clean Si(100)-p(2×2) with buckled dimers, band of the Si-N stretch of N bonded to two C and Si (mixed with the motion of the slab's own bonds; symmetric N-C stretch of CH3 bonded to N; one mode per cell) at the reacting site after the step SiMe3(NMe2) → SiMe3* + NMe2*, 1.2 nm² surface cell / rev-vdW-DF2 (remark: the product may have lower forms) / harmonic normal-mode frequency 647 1/cm